First-principles data

CaSc3Pt4 (P4/mmm, No. 123)
functional: r²SCAN
PDOS(EF) of calcium 3d orbitals per eV per atom of Ca: 0.40
PDOS(EF) of scandium 3d orbitals per eV per atom of Sc: 0.50
PDOS(EF) of platinum 5d orbitals per eV per atom of Pt: 0.19